First-principles data

When Si₆C₅Ge [Cm] is calculated with DFT (PBEsol), the lattice constant a is 14.18 Å, the unit cell dimension b is 3.122 Å, the lattice parameter c is 6.490 Å, the crystal density is 3.576 g/cm3, the avg. NN distance rNN is 1.925 Å and the lattice angle β of the conventional cell is 103.2 °. We ran DFT (PBEsol) on CsScCl₄ [P4₂/nmc] and found that its lattice constant a is 7.112 Å, its lattice parameter c is 8.778 Å, its crystal density is 2.391 g/cm3 and its avg. NN distance rNN is 2.524 Å. We ran DFT (PBE) on IrPtGeSi [Pm] and found that its lattice constant a is 5.541 Å, its unit cell dimension b is 3.639 Å, its lattice parameter c is 6.213 Å, its crystal density is 12.94 g/cm3, its avg. NN distance rNN is 2.439 Å and its lattice angle β of the conventional cell is 90.04 °. We ran DFT (PBEsol) on Pb₃Sn₂TiO₉ [Pm] (-0.8% biaxial strain in the (001) plane) and found that its lattice constant a is 4.085 Å, its unit cell dimension b is 3.997 Å, its lattice parameter c is 12.19 Å, its crystal density is 8.772 g/cm3, its avg. NN distance rNN is 2.058 Å and its shortest Pb–X distance (X in the first shell) is 2.364 Å.